metal-insulator-metal stack (amorphous Al₂O₃, TaN(001) electrodes), Al atom (bonded to 5 O at 1.76 to 2.12 Å; 5.0 Å into the amorphous Al2O3 from the electrode's outer plane) in a stack by LAK ΔSCF on r2SCAN geometries (remark: atoms' shifts narrowly missed their lab check; one small model of the interface; the stack has a lower, rebuilt form; the shift's zero is unsure by a few tenths of an eV; the frozen core made Al's shifts 12% off in test molecules) → Al 2p BE shift (reference: mean peak position in amorphous Al₂O₃, 3–5.5 Å from the metal) 0.30 eV